First-principles data

1. Zr2SiPb in Pmn21, -2% uniaxial strain along [010]: GGA-PBEsol volume 20.6 Å³/atom
2. WS3 in P6/mmm: GFN1-xTB (tight binding) volume 27.6 Å³/atom